formula	symmetry	method	result
Ta₂CuAu	P4mm	r2SCAN	resistivity–mean free path product along the worst axis 15.7 ×10⁻¹⁶ Ω m²
IrZn3	I4/mmm	r2SCAN	imaginary dielectric function ε2 (interband only) at 3 eV 13; imaginary dielectric function ε2 (interband only) at 5 eV 10
BaAg12	I4/mmm	r2SCAN	unscreened intraband plasma energy 4.95 eV; smallest eigenvalue of the unscreened plasma frequency tensor 4.57 eV; first (lowest) plasmon energy 7.18 eV; −ε′/ε″ (633 nm) 2.2; solar absorptance αs (opaque) 20 %; visible light transmittance of a 10 nm film 43 %
Y₆As₃TeSe₂	C2/m	r²SCAN+rVV10	hyperbolic bandwidth 0.00 eV; average imaginary part of the interband relative permittivity (800–2500 nm) 4.0
Ti₆CuGa	P4/mmm	r2SCAN	occupation n_3d per Ti atom 3.0; normalized first moment of the occupied Ti 3d projected density of states about EF -1.23 eV; occupation n_3d per Cu atom 9.6; normalized first moment of the occupied Cu 3d projected density of states about EF -3.22 eV; occupation n_4s per Ga atom 1.2; normalized first moment of the occupied Ga 4s projected density of states about EF -6.93 eV
silver hexachlororhenate(IV) (Ag₂ReCl₆)	R3̄	r²SCAN+rVV10	compression modulus 28 GPa
orthorhombic osmium(VI) fluoride	-	r²SCAN+rVV10	formation energy from the elements -1.91 eV per atom
Ca2CoWO6	P21/c	r²SCAN+U	site-averaged Co spin moment (incl. induced contributions) 3 μ_B
SrAgGaGe₂	I4̄m2	r2SCAN	resistivity–mean free path product along the worst axis 36.2 ×10⁻¹⁶ Ω m²
RaCoO₂Cl	Cmcm	HSE06	calculated electronic band gap 3.71 eV
Ni₆SnSe₂	I4mm	r2SCAN	occupation n_4p per Se atom 4.5; normalized first moment of the occupied Se 4p projected density of states about EF -5.12 eV
Na₃NbF₈	C2/c	r2SCAN	mean Bader basin volume V_Bader of Na 8.2 Å3; mean Bader basin volume V_Bader of Nb 8.1 Å3; mean Bader basin volume V_Bader of F 14.2 Å3
Ra₃TiNb₂O₉	C2/m	r²SCAN+U	magnetization M 0.00 μB/atom
SrAgScSe₃	C2/m	r²SCAN shifted to the HSE06 gap	long-wavelength refractive index 2.68; high-frequency dielectric constant 7.20; refractive index at a wavelength of 589 nm 3.08; Δn(λ → ∞) 0.029; Δn at 589 nm 0.133; photon energy at which the direct absorption coefficient reaches 1 μm⁻¹ 2.08 eV
hafnium digermanide (HfGe₂)	P6₂22	r2SCAN	σ_abs/V for a small spherical nanoparticle in water at λ = 400–700 nm 11 μm²/μm³; σ_abs/V for a small spherical nanoparticle in water at λ = 700–1350 nm 4.3 μm²/μm³
CuNi₃Sn₂S₈	Imm2	r2SCAN	occupation n_5p per Sn atom 2.0; occupation n_3p per S atom 4.7; normalized first moment of the occupied S 3p projected density of states about EF -3.58 eV
silver bismuth disulfide (AgBiS₂)	R3̄m	r2SCAN	ab-plane hole mass 0.32 m0; hole effective mass along c 0.37 m0
La₄Si₄I₃	C2/m	r²SCAN+rVV10	calculated electronic band gap 0.00 eV
HfTi₆Mn₂	C2/m	r2SCAN	compression modulus 135 GPa
Nb₂V₄Co₃C₃	C2/c	r2SCAN	occupation n_4d per Nb atom 4.2; normalized first moment of the occupied Nb 4d projected density of states about EF -3.00 eV; occupation n_3d per V atom 3.9; normalized first moment of the occupied V 3d projected density of states about EF -2.82 eV; occupation n_3d per Co atom 7.7; normalized first moment of the occupied Co 3d projected density of states about EF -2.64 eV
Tl4As	P4/nbm	r²SCAN+rVV10	imaginary dielectric function ε2 (interband only) at 0.5 eV 67; imaginary dielectric function ε2 (interband only) at 0.75 eV 46; imaginary dielectric function ε2 (interband only) at 1 eV 34; imaginary dielectric function ε2 (interband only) at 1.25 eV 33; imaginary dielectric function ε2 (interband only) at 1.5 eV 27; imaginary dielectric function ε2 (interband only) at 2 eV 25
Pr₂NiZrO₆	P2₁/c	r²SCAN+U	electric field gradient Vzz at Ni 0.57 ×10²¹ V/m²; quadrupole asymmetry parameter for nickel 0.36; unsigned quadrupole coupling constant (QCC) of Ni 2.22 MHz; highest Ni NQR frequency 1.14 MHz; electric field gradient Vzz at Zr -1.70 ×10²¹ V/m²; quadrupole asymmetry parameter for zirconium 0.79
L10 TiGa	-	r2SCAN	unscreened intraband plasma energy 5.06 eV; smallest eigenvalue of the unscreened plasma frequency tensor 4.42 eV; first (lowest) plasmon energy 15.91 eV; solar absorptance αs (opaque) 47 %; visible light transmittance of a 10 nm film 27 %; hyperbolic bandwidth 0.00 eV
Ag₃In₂(PO₄)₃	C2/c	r2SCAN	effective electron mass along a* 0.40 m0; me*[001] 0.41 m0; me*[010] 0.41 m0